DFT results

[PBEsol] Zr₄NiPt₃Ge₄ in Pm, no. 6, uniaxial [010] strain of +1.5%: V/N = 16.5 A^3/atom
[PET-OMat-S (machine-learned potential)] Mo₂IrPt₅ in Amm2, no. 38, (001) in-plane biaxial strain of -2%: V/N = 15.1 A^3/atom
[PET-MAD-S 1.6 (machine-learned potential)] Sc₂InS in R3̄m, no. 166, uniaxial [11̄00] strain of +3%: V/N = 21.2 A^3/atom
[HSE06] Ti₂W₁₀Al₃Cu in Fmm2, no. 42, (001) in-plane biaxial strain of +3%: V/N = 15.9 A^3/atom